| Crystal | Space group | Functional | max. static d_eff (all polarizations parallel) [pm/V] | Powder-averaged static SHG coefficient [pm/V] |
|---|---|---|---|---|
| Lu(OH)2Cl | P21/m | the static χ⁽²⁾, static, by perturbation theory | 0.00 | 0.00 |
| Li(NH3)I | Cmc2_1 | r2SCAN, static, by perturbation theory | 1.39 | 0.79 |
| Zn3Sb4O6F6 | I-43m | r2SCAN, static, by perturbation theory | 1.45 | 1.06 |
| Mg3O2(OH)2 | P-3m1 | the static χ⁽²⁾, static, by perturbation theory | 0.00 | 0.00 |
| CdHSI | Pmn2_1 | r2SCAN, static, by perturbation theory | 15.64 | 8.70 |
| K5La4Si4O16F | I-4 | r2SCAN, static, by perturbation theory | 0.15 | 0.11 |
| anorpiment (arsenic trisulfide) | - | the static χ⁽²⁾, static, by perturbation theory | 0.00 | 0.00 |
| barium bismuth indium sulfide Ba2BiInS5 | Cmc2_1 | r2SCAN, static, by perturbation theory | 6.18 | 4.45 |
| Ag2Ti2P2S11 | Pnma | the static χ⁽²⁾, static, by perturbation theory | 0.00 | 0.00 |
| PbGa2Sb2O7 | R32 | r2SCAN, static, by perturbation theory | 3.83 | 2.64 |